La on the Hf site complexed with La on the Hf site in polar orthorhombic hafnia (space group Pca21, No. 29) (charge -1, spin 1/2, about C1 symmetry, nucleus: La with 8 O at 2.21 to 3.02 Å, part of the defect, 4.72 Å from the atom with the most spin) was studied in DD-PBE0 on HSE06 geometries (remark: this charge is never the stable one; the defect's images may have set the spin's place; the electron may be partly the host's own; the isotropic part lacks core polarization), where its isotropic HFCC for lanthanum-139 equals 27.7 MHz and its anisotropic ¹³⁹La hyperfine coupling constant b (A∥ = a + 2b) equals 16.4 MHz. the decomposition of WCl6* to WCl5* + Cl* over silicon-terminated tetragonal WSi2(112) with preadsorbed iodine (4.8 atoms/nm²) (supercell area of 1.24 nm²) was studied in r2SCAN+rVV10//rev-vdW-DF2 (remark: the same calculation in rev-vdW-DF2 missed its lab check on clean surfaces' barriers; the saddle has no imaginary mode on a rigid slab; the layer rearranges into a higher form than its reference, and a lower one may exist), where its transition-state energy relative to the gas-phase reactant equals -0.39 eV. Within r²SCAN, a Si vacancy complexed with Ti on the Si site in 4H-silicon carbide (lowest-energy structure taken separately for each charge) (remark: not checked against measurements) is found to have a lowest eigenvalue of the elastic dipole tensor in charge state -3, with the Fermi level at the VBM (positive for lattice expansion) of 8.6 eV, a second-largest principal value of the elastic dipole tensor P_ij at q = -3 with the Fermi level at the valence band edge (positive sign for expansion) of 12.5 eV and a maximum eigenvalue of the elastic dipole tensor P_ij for q = -3 and E_F = E_VBM (positive = expansive) of 14.5 eV. An N atom (in a molecule with no bond to the surface; bonded to 2 C and Ti; accepting an H bond from N; one of 4 alike) of intact adsorbed Ti(NMe2)4 on β-Si3N4(0001) surface with 6.0 NH2 and 6.0 NH groups per nm² (coverage = 0.67/nm2) was studied in HSE06 ΔSCF on r2SCAN+rVV10 geometries (remark: its lab check passed, but had no case like this), where its N 1s core ionization energy (relative to the vacuum level of the surface with no adsorbate, calibrated using one experimental peak) equals 402.25 eV and its nitrogen 1s core-electron binding energy shift (ΔCEBE) from the same level in the substrate equals 1.81 eV. an As_2O≡Ga• centre near the interface of Al2O3 on Ga-terminated GaAs(001) (0.8 Å into the GaAs from interface 1, the upper cation-terminated (001) face of GaAs against Al2O3, total charge 0, reaction: among the atoms of Ga-H + H′2, a step that breaks Al-H and H-H and forms Ga-H and H-H) was studied in RPBE (remark: one path at one site in one model; a more direct path may be much lower; the start was held apart, and is no minimum; a doubtful saddle; no saddle lies above both ends; not checked against measurements), where its activation energy of the forward reaction equals 0.00 eV. gaseous SiF2(NHMe) (name: difluoro(methylamido)silicon) was studied in binary-encounter-Bethe (BEB) theory on G0W0 levels//ωB97X-D3(BJ) (remark: not checked against measurements), where its total electron-impact ionization cross section at 70 eV equals 10.0 Å², its total electron-impact ionization cross section at 100 eV equals 10.1 Å², its total electron-impact ionization cross section at 200 eV equals 8.54 Å², its total electron-impact ionization cross section at 500 eV equals 5.28 Å² and its total electron-impact ionization cross section at 1000 eV equals 3.27 Å². The Al PKA in aluminum antimonide (AlSb) (space group F-43m, No. 216) (7.57 eV PKA bonded to 4 Sb, 144-atom supercell, 0 K, recoil along [0.34 0.92 -1], 49° from the direction to a bonded neighbor, impact parameter 1.1 Å relative to the Al atom 4.2 Å ahead, single trajectory) was studied in r2SCAN molecular dynamics, where its excess potential energy over the defect-free crystal at t = 35.84 fs equals 3.06 eV, its excess potential energy over the defect-free crystal at t = 54.35 fs equals 4.62 eV, its excess potential energy over the defect-free crystal at t = 83.2 fs equals 6.02 eV, its excess potential energy over the defect-free crystal at t = 122.16 fs equals 6.15 eV, its excess potential energy over the defect-free crystal at t = 180.6 fs equals 6.54 eV and its excess potential energy over the defect-free crystal at t = 273.12 fs equals 5.58 eV. The ligand transfer F* + AlCl(CH3)2 → CH3* + AlFCl(CH3), which hands CH3 to a top Zr atom (originally bonded to 6 F) on (-111) face of β-ZrF4 (1.80 nm² supercell) was studied in RPBE//r2SCAN+rVV10 (remark: r2SCAN+rVV10 missed its lab check on barriers; a higher saddle may lie on the way; a lower path may exist; the barrier may be largely the molecule's release from another site), where its intrinsic barrier from the adsorbed state equals 1.04 eV, its energy of the transition state relative to the isolated reactants equals 0.80 eV and its reverse reaction barrier with the products still adsorbed equals 0.60 eV. The reaction Mg* + F* + CH3COOH(g) → Mg(CH3COO)* + HF(g) at a top Mg atom (originally bonded to 5 F) on (110) MgF2 (1.58 nm² supercell) was studied in HSE06-D3(BJ)//r2SCAN+rVV10 (remark: not checked against measurements), where its ΔE of ligand uptake equals -0.48 eV. SiCl2* → SiCl* + Cl* on Co/Si-terminated CoSi2(110) was studied in rev-vdW-DF2 (remark: this method missed its lab check), where its activation barrier relative to the adsorbed reactant equals 0.34 eV and its transition-state energy relative to the gas-phase reactant equals -1.83 eV. Within r2SCAN+rVV10, the band of the scissor of CH2 bonded to two C (the higher in wavenumber of 2 such; one mode per cell) at the reacting site after the step Ru(EtCp)2 → C14H17Ru* + H* (Ru(EtCp)2 dissociates at a C-H bond of an ethyl's CH3) on Ir(111) with a (2×2) O adlayer at quarter-monolayer coverage in fcc hollows (1.0 nm² surface cell) (remark: not checked against measurements; the product may have lower forms) is found to have an infrared intensity per cell for polarization perpendicular to the surface of 0.2 km/mol. Co substituting for Al at the Σ5 (210)[001] symmetric tilt grain boundary in NiAl with the CsCl structure (solute on the Al site 1.9 Å away from the interface plane, boundary area of 0.73 nm² per solute atom) was studied in r²SCAN (remark: not checked against measurements), where its segregation energy E_seg (zero: solute substituting in bulk NiAl, negative: bound) equals -0.10 eV. Within rev-vdW-DF2, the band of the Ti-O stretch of O bonded to Ga and Ti (one mode per cell) at the reacting site after the step O-H* + TiCl4 → O-TiCl3* + HCl on amorphous InGaZnO4 with 6.9 OH/nm² (1.2 nm² surface cell) (remark: not checked against measurements; one small patch, and a learned potential made the glass; the product may have lower forms) is found to have an infrared intensity per cell for polarization perpendicular to the surface of 83 km/mol. Within optB88-vdW//rev-vdW-DF2, H transfer from adsorbed Mo(N(CH3)2)4 to the surface to form Mo(CH3NCH2)(N(CH3)2)3* + H* on Mo(321) already covered with 5.4 Si atoms/nm² (supercell area of 1.67 nm²) (remark: the same calculation in rev-vdW-DF2 missed its lab check on clean surfaces' barriers; the clean surface was searched harder than the layer; it binds differently on the clean surface) is found to have a coverage-induced shift of the transition-state energy from its clean-surface value, both relative to the gas phase of 2.97 eV. Within PBE0-D3(BJ)/SMD//B3LYP-D4, the aqueous cleavage of the Si-N bond of Si(NH2)F2-NHSiH3 (a cluster model of silicon nitride) by F⁻ with NH4⁺ (3 further explicit waters, etchant at 1 mol/L, its parts already together, associative path) (remark: this method missed its lab check; the change with temperature is unreliable; probably overstates the barrier, as another protonated group would leave first; ωB97M-V's Si-N barriers are far below those from measured etch rates) is found to have a log10 of the Eyring rate constant per bond (s⁻¹) at 80 °C and 1 M preassociated etchant of 7.0. The band of the O-H stretch of weakly hydrogen-bonded OH bonded to Si (the higher in wavenumber of 2 such; 3 modes per cell) at the reacting site before the step O-H* + Si(nPr)(OMe)3 → O-Si(nPr)(OMe)2* + MeOH on hydroxylated α-cristobalite SiO2(101) (single silanols, 4.9 OH/nm²) (1.6 nm² surface cell) was studied in PBEsol (remark: not checked against measurements; rough, from few k-points), where its in-plane IR intensity per cell (x + y) equals 1200 km/mol. Within r²SCAN, a Ga atom (neighbours O at 1.81, 1.88 and 1.97 Å; H at 1.56 Å; nearest metal Ga at 2.77 Å; 1.56 Å from the defect) at an O vacancy holding one H (charge -1; as H on metal; the missing O was bonded to 1 In and 2 Ga; nearest metals Ga at 2.0 Å, Ga at 2.2 Å, In at 2.3 Å, In at 2.8 Å and In at 3.5 Å) in amorphous In-Ga-O with In:Ga = 1:1 (remark: such values missed their lab check; a learned potential made the glass; metals trap two of the electrons, and in HSE06 such forms are almost never as stable as charge +1; includes a lasting rearrangement of the glass) is found to have a ⁷¹Ga quadrupolar coupling constant C_Q of 33.8 MHz and an electric field gradient asymmetry parameter of 0.61. An O atom (neighbours Zn at 1.98 Å (which has 4 O), In at 2.11 Å (6 O), In at 2.14 Å (3 O); 3.4 Å from the defect) at an O vacancy holding one H (charge 0; as H on metal; the missing O was bonded to 2 In and 1 Ga; nearest metals Ga at 1.6 Å, In at 1.7 Å, Ga at 3.3 Å, In at 3.4 Å and Zn at 3.5 Å) in amorphous In-Ga-Zn oxide (In:Ga:Zn = 2:1:2) was studied in HSE06 on r2SCAN geometries (remark: not checked against measurements; a learned potential made the glass; it may ionize in a larger cell; this form is never the stable one in HSE06), where its isotropic component of the ¹⁷O hyperfine tensor equals -40.9 MHz, its ¹⁷O hyperfine coupling A_xx (smallest-magnitude principal value) equals -27.1 MHz, its intermediate-magnitude principal value of the ¹⁷O hyperfine tensor equals -27.6 MHz and its ¹⁷O HFC tensor principal value of greatest magnitude equals -68.1 MHz. GaN in the NaCl (B1) structure containing 8.33% calcium and 8.33% tin on the metal sites (relaxed lattice parameters and positions (zero stress), one Ga40Ca4Sn4N48 SQS, no configurational averaging) was studied in r2SCAN+rVV10 (remark: this method missed its lab check), where its energy above the wurtzite phase equals 657.3 meV per formula unit. a rutile TiO2 supercell (16 formula units) with 1 Sc substituting for Ti and 1 Cl for O (most stable configuration found, cell and ions fully relaxed, Cm symmetry, ideal rutile axes (a ≤ b)) was studied in r2SCAN+rVV10 (remark: not checked against measurements; the rutile cell can't hold a distortion that may lower it; undoped rutile TiO2 comes out much too soft; includes local shifts around the defects), where its mean polar displacement Δ_Ti along a equals 0.069 Å, its b component of the average Ti polar displacement equals 0.069 Å and its average polar displacement of Ti along c equals 0.009 Å. Within r²SCAN, an O atom (bonded to 2 Ga and 1 Zn; 3.79 Å from the defect) at interstitial H (charge -1; as a hydroxyl; nearest metals Zn at 2.3 Å, Zn at 2.4 Å, Zn at 2.4 Å, Zn at 2.7 Å and Ga at 2.9 Å) in amorphous Ga-Zn-O with Ga:Zn = 1:2 (remark: not checked against measurements; a learned potential made the glass; it may ionize in a larger cell; metals trap two of the electrons, and in HSE06 such forms are almost never as stable as charge +1; includes a lasting rearrangement of the glass; without the cell's charged background, about 0.2 eV higher per unit of positive charge; with the core hole its sign may differ) is found to have a ΔE_B(O 1s, initial state) with respect to the pristine-film O average of 0.09 eV and an initial-state O 1s core-level binding energy shift relative to the same atom in the defect-free structure of 0.22 eV. Within r2SCAN ΔSCF on r2SCAN+rVV10 geometries, an Ir atom (bonded to 5 C, and to 4 Cu of the surface) of intact adsorbed (1,3-cyclohexadiene)(methylcyclopentadienyl)iridium on bare Cu(111) slab (coverage = 0.67/nm2) (remark: its lab check passed, but had no case like this; partly dissociated, with a bond stretched by over 18%; its calibration, in a metal, may not carry over; less sure for a transition metal in a compound) is found to have an Ir 4f7/2 BE (vs. E_F, one-point calibration to experiment) of 60.64 eV. the gas-phase formation of VH(O)Cl2 and SiHCl3 from VOCl3 and SiH2Cl2 via ligand exchange was studied in ωB97X-D3(BJ), where its Δ‡S at 298 K and 1 bar (singlet PES, referenced to separated reactants) equals -176.3 J/(mol K) and its ZPE(TS) − ΣZPE(isolated reactants) for the singlet path equals 4.5 kJ/mol. Within LAK on r2SCAN geometries, an O atom (bonded to 4 Zn; 3.69 Å from the defect) at interstitial H (charge -1; as a hydroxyl; nearest metals In at 2.6 Å, Zn at 2.6 Å, In at 2.6 Å, In at 2.9 Å and Zn at 2.9 Å) in amorphous In-Zn oxide (In:Zn = 1:1) (remark: such values missed their lab check; a learned potential made the glass; metals trap two of the electrons, and in HSE06 such forms are almost never as stable as charge +1; includes a lasting rearrangement of the glass) is found to have a ¹⁷O C_Q of -2.73 MHz.